Calculations on Y17Mg11Pt8 (Pmmm) with r²SCAN yield a formation energy from the elements of -0.71 eV atom⁻¹.

Calculations on Sr3Rh7B2 (R-3m) with r²SCAN yield a formation energy from the elements of -0.43 eV atom⁻¹.

With r²SCAN, we obtain for Y3ScZn (Cmcm) a formation energy from the elements of -0.11 eV atom⁻¹.

Calculations on HfZrGa2 (Amm2) with r²SCAN yield a formation energy from the elements of -0.66 eV atom⁻¹.

Calculations on CaY3Rh4 (P4/mmm) with r²SCAN yield a formation energy from the elements of -0.76 eV atom⁻¹.

With r²SCAN, we obtain for Sr3AuAl3Ge2 (P-62m) a formation energy from the elements of -0.56 eV atom⁻¹.

With r²SCAN, we obtain for CsCuH2F8 (C2/m) a formation energy from the elements of -1.62 eV atom⁻¹.

Calculations on Pr2ZnPdO6 (P21/c) with r²SCAN yield a formation energy from the elements of -2.36 eV atom⁻¹.

With r²SCAN, we obtain for LuPaO4 (P4/mmm) a formation energy from the elements of -3.98 eV atom⁻¹.

With r²SCAN, we obtain for SrRuZnGa2 (P4/mmm) a formation energy from the elements of -0.41 eV atom⁻¹.

Calculations on C13H10N2O (P21) with r2SCAN+rVV10 yield a formation energy from the elements of -0.10 eV atom⁻¹.

Calculations on NaCu(SO4)F (C2/c) with r2SCAN+U yield a formation energy from the elements of -1.77 eV atom⁻¹.

Calculations on Tl3RuBr2F6 (C2/m) with r²SCAN yield a formation energy from the elements of -1.66 eV atom⁻¹.

With r²SCAN, we obtain for NiPdPtAl (Pmmm) a formation energy from the elements of -0.62 eV atom⁻¹.

Calculations on La2CuScS5 (Cmc21) with r²SCAN yield a formation energy from the elements of -2.08 eV atom⁻¹.

Calculations on La4BCl4 (C2/m) with r2SCAN+rVV10 yield a formation energy from the elements of -1.84 eV atom⁻¹.